First-principles data

Ga2SeS, neutral sulfur on the selenium site in a sheet, 36-atom cell, from the pure elements | PW91 (remark: doubtful: it includes the strain energy of another functional's geometry) | formation energy -0.24 eV